First-principles data

rev-vdW-DF2 gives Ir(acac)3(ads) → Ir(CH3C(O)CC(CH3)O)(acac)2(ads) + H(ads) on B-precovered Ir(211) (2.2 B/nm²) (1.82 nm² cell, acac: acetylacetonate) a breaking C-H bond distance at the TS of 1.64 Å, an absolute value of the transition-state imaginary frequency, frozen slab of 1014 1/cm, a net QTAIM charge on the adsorbate in the transition state of -0.06 e and a ZPE correction to Ea,fwd of -0.21 eV.